DFT (r2SCAN) predicts that In5NiCo4(110) surface [P4/mmm, #123] (6.5 Å film) has a mean density of states in a window of roughly ±0.2 eV centred on E_F of 0.424 states/eV per atom, a spin polarization P close to the Fermi level of -23.90 % and a highest spin magnetic moment among all atomic sites of 1.825 μB.

DFT (r2SCAN) gives the (11-20) surface of KCuTe [P63/mmc] (11.0 Å film) an IP of 3.99 eV.

DFT-PBEsol gives GaCo4Mn3 [I4/mmm, #139] (remark: doubtful: it relaxed to a cell whose proportions differ from the given one's by over 8%) a volume per atom of 11.1 Å³ per atom.

M06-2X gives TiHf3S4Se4 [P-3m1, #164] a calculated largest E_g near the Fermi energy of 3.146 eV and a calculated energy gap between occupied and unoccupied states of 3.146 eV.

BEEF-vdW gives Sn2SrTe3 [Immm, #71] (remark: doubtful: it includes the strain energy of another functional's geometry) a heat of formation of -0.76 eV atom⁻¹.

DFT-PBEsol predicts that a substitutional bromine impurity at the chlorine site (BrCl) in BaH2O7Cl2 [C2/c, #15] (1 in 4) has a substitutional energy of 0.36 eV.

DFT-PBEsol predicts that AlZn4Pd5(110) surface [P4/mmm, #123] (4.4 Å film) has a mean density of states in a window of roughly ±0.2 eV centred on E_F of 0.416 states/eV per atom.

mBEEF predicts that a substitutional antimony impurity at the molybdenum site (SbMo) in Al5Mo [P6322, #182] (1 in 8) has a mean density of states in a window of roughly ±0.4 eV centred on E_F of 0.311 states/eV per atom.

DFT (r2SCAN) gives CrSrF6(11-20) surface [R-3m, #166] (3.6 Å film) an IP of 7.87 eV.

DFT (r2SCAN) predicts that Cd6Se5Te [Pmm2, #25] has a lattice parameter along the a axis of 4.391 Å, a b of 13.18 Å and a c-axis length of 6.188 Å.

hybrid DFT (HSE06) predicts that RhLiKF6 [P312, #149] has a net spin moment of 0.11 μB/atom.

DFT (r2SCAN) gives a substitutional gold impurity at the silver site (AuAg) in Ag2YSr2 [P4/mbm, #127] (1 in 12) a substitutional energy of -1.22 eV.

HSE06+D3(BJ) predicts that a nanosheet of Sn4TaS5Se5 [Cm, #8] (2 layers) has a calculated E_gap of 0.00 eV.

MACE-MPA-0 (machine-learned potential) predicts that Cd4SSe3 [Amm2, #38] has a bulk modulus B of 41 GPa.

DFT (r2SCAN) gives M-terbium tantalate(010) surface (10.9 Å film) (remark: doubtful: the cell isn't fully relaxed) a net spin moment of 1.00 μB/atom.

BLYP predicts that a substitutional gold impurity at the palladium site (AuPd) (6-fold site) in AlPdLu [P31m, #157] (1 in 9) (remark: doubtful: it includes the strain energy of another functional's geometry) has a substitutional energy of 0.45 eV.

hybrid DFT (HSE06) gives a substitutional gold impurity at the copper site (AuCu) (site 1 of 3) in Ga3Cu4Ca2Si [P-4m2, #115] (12.5% Au) a mean density of states in a window of roughly ±0.4 eV centred on E_F of 0.336 states/eV per atom.

WC gives Ca2AuAg [Fm-3m] a mean density of states in a window of roughly ±0.4 eV centred on E_F of 0.626 states/eV per atom.

PET-OMat-S (machine-learned potential) predicts that a substitutional hydrogen impurity at the nitrogen site (HN) in chromium mononitride [I4/mmm, #139] (1 in 16) has a substitutional energy of 0.60 eV.

DFT (LDA) predicts that GaAlZr12O2 [R-3, #148] (remark: doubtful: it includes the strain energy of another functional's geometry) has a heat of formation of -0.88 eV atom⁻¹.

DFT (r2SCAN) predicts that In8As3Sb5 [P-1] has a bulk modulus B of 57 GPa.

SevenNet-0 (machine-learned potential) predicts that Au2Ag8In [C2/m] has a bulk modulus B of 93 GPa.

MS1 gives a neutral Fe vacancy in TaFeAs [Pnma] (24-atom cell, from the pure elements) (remark: doubtful: it includes the strain energy of another functional's geometry) a ΔE_f of 0.66 eV.

HISS gives Al3GaP2As2(11-20) surface [P3m1, #156] (7.9 Å film) (remark: doubtful: it includes the strain energy of another functional's geometry) a surface energy per unit area of 0.84 J m-2.

DFT-PBEsol predicts that Sn4S6SeTe [R3m, #160] has a heat of formation of -0.38 eV atom⁻¹.

DFT (r2SCAN) gives a substitutional palladium impurity at the cobalt site (PdCo) in InPt6Co [Pmmm, #47] (1 in 4) a mean density of states in a window of roughly ±0.4 eV centred on E_F of 0.830 states/eV per atom, a spin polarization P close to the Fermi level of -0.31 %, a net spin magnetisation per cell of 3.079 μB and a highest spin magnetic moment among all atomic sites of 2.380 μB.

DFT (r2SCAN) gives pentamolybdenum trisilicide [C2/c, #15] a lattice parameter along the a axis of 10.81 Å, a b of 9.643 Å and a c-axis length of 4.893 Å.

SevenNet-l3i5+D3(BJ) (machine-learned potential) gives Rb substituting for Sr in SrIn2SnO6 [R3] (1 in 4) a substitutional energy of 4.55 eV.

DFT-PBEsol predicts that ScSrSb [P4/nmm, #129] has a bulk modulus B of 43 GPa.

hybrid DFT (HSE06) predicts that MoVSi(10-10) surface [P-62m, #189] (17.2 Å film) has a workfunction of 4.55 eV.

DFT-PBEsol predicts that a substitutional gold impurity at the cobalt site (AuCo) (site 1 of 3) in NiCo3P4 [Pm, #6] (1 in 12) has a mean density of states in a window of roughly ±0.4 eV centred on E_F of 0.564 states/eV per atom.

PBEsol+SOC gives a (001)-oriented film of Al2Ni2Co (about 7 Å thick (on the ordered crystal's own axes), with Ag for the outermost Ni) a workfunction of 4.42 eV.